F-43m phase of BP with O-for-P substitution at 6.25% of the P positions (doping level 2.7×10²¹ cm⁻³), periodic array of neutral dopants, at the undoped r2SCAN lattice, site symmetry 3m, no spin-orbit coupling / r²SCAN (remark: not checked against measurements) / share of the conduction band edge on O: 4.0 % / spin splitting of the conduction band edge (minority minus majority): -0.384 eV